tetragonal FeLaPtSn2 (space group I-4m2); PBE; density of states within about 0.2 eV of the Fermi energy: 0.859 states/eV per atom; degree of spin polarisation around EF: -42.71 %; largest on-site spin moment: 2.482 μ_B
tetragonal AgLu2NaO4 (space group I-4m2); MACE-MPA-0 (machine-learned potential); min. optical phonon freq. at Γ (imag. as negative): 40.68 cm-1
GeSi5N8 (space group I-4); PBEsol; calculated bandgap: 3.40 eV
SnGe2C (space group P3m1); PBE; density of states within about 0.2 eV of the Fermi energy: 0.441 states/eV per atom; average electron speed at the Fermi level: 6.159 10⁵ m/s